We ran r²SCAN+rVV10 on 4H-SiC(0001) with one H per top Si atom, after an uptake of 6.1 HCl nm⁻² (0.98 nm² cell) (remark: a rebuilt layer, which a real surface needn't reach; on the hexagonally stacked one of this polytype's two terraces) and found that its Q_Bader (mean, before modification) of surface Si that ends up bonded to 1 added H is 2.88 e, its Q_Bader (mean, after modification) of surface Si bonded to 1 added H is 2.85 e, its mean Si–C back-bond length before modification, for back bonds that stay intact, surface Si bonded to 1 of the added H is 1.884 Å and its dbb(Si–C), mean over intact back bonds, after modification, surface Si bonded to 1 added H is 1.874 Å.
When reconstructed clean C54-TiSi2(001) after adsorption of 5.1 O per nm² (1.57 nm² cell) is calculated with r²SCAN+rVV10 (remark: a rebuilt layer, which a real surface needn't reach), the Q_Bader (mean, before modification) of surface Si that ends up bonded to 1 added O is -0.61 e, the Q_Bader (mean, after modification) of surface Si bonded to 1 added O is 0.24 e, the mean length of the intact back bonds to Si, Ti before the modification (surface Si bonded to 1 O of the added atoms) is 2.544 Å and the mean length of the intact back bonds to Si, Ti after the modification (surface Si bonded to 1 O of the added atoms) is 2.576 Å.